## Ga(010) on HfO2(110) (polar orthorhombic hafnia structure)
r2SCAN+rVV10 results
spacing: 1.98 Å

## F as an interstitial at the interface of TiC(111) on 4H-SiC(000-1), 0.76×10¹⁴ per cm²
DFT-r2SCAN results
remark: the reference site may not be converged; an idealized interface; this method failed its lab check on Si and Ge
segregation energy (from the interior of 4H-SiC): -1.03 eV
segregation energy (from the interior of TiC): -0.19 eV

## amorphous Ga0.7La0.3O1.5 on Si
dielectric-dependent PBE0 results
remark: a learned potential made the glass; this method failed its lab check
calculated insulator gap: 5.065 eV

## HfO2 (210) (Pca2_1) deposited on AlPO4 (10-10) (P3_121)
r2SCAN+rVV10 with HSE06 band edges results
valence offset (film less substrate): 4.01 eV
conduction offset (film less substrate): 2.21 eV

## Y2C (0001) (R-3m) contact on SrCN2 (01-12) (R-3m)
r2SCAN+rVV10 with HSE06 band edges results
remark: this method failed a lab check: a barrier's change between two metals on one substrate
electron barrier: 0.83 eV
hole barrier: 3.57 eV

## W (110) (Im-3m) on top of ZnSnSb2 (110) (I-42d)
r2SCAN+rVV10 results
remark: this method failed a lab check: work of separation
work of separation: 2.48 J/m²

## HfZrO4 (101) (P-1) on top of Pt (100) (Fm-3m)
r2SCAN+rVV10 results
remark: an idealized interface; this method failed its lab check
inverse interface capacitance with frozen ions: 0.8 m²/F
added equivalent oxide thickness with frozen ions: 0.3 Å

## InxAl1−xAs (x = 0.0625)–AlP1−xSbx (x = 0.375) heterointerface grown on GaAs(001)
HSE06 + SOC results
electron barrier from the first layer into the second: -0.138 eV
hole barrier from the first layer into the second: -0.487 eV
calculated first layer's gap: 1.923 eV
calculated second layer's gap: 1.298 eV

## AlTaO4 (010) (Pbcn) on top of MgSb2O6 (100) (P4_2/mnm)
r2SCAN+rVV10 results
work of separation: 1.31 J/m²
shortest distance across: 1.81 Å
interface dipole: -0.95 eV

## Ta2C (0001) (P-3m1) on top of B6P (01-12) (R-3m)
r2SCAN+rVV10 results
remark: this method failed a lab check: work of separation
work of separation: 5.03 J/m²

## Cu2GeTe3 (010) (Imm2) on top of InGaSb2 (001) (P-4m2) [zincblende (100)]
r2SCAN+rVV10 results
shortest distance across: 2.58 Å
interface dipole: 0.37 eV

## CuZn (110)/zircon-type ZrSiO4 (101) interface
r2SCAN+rVV10 with HSE06 band edges results
electron barrier: 2.73 eV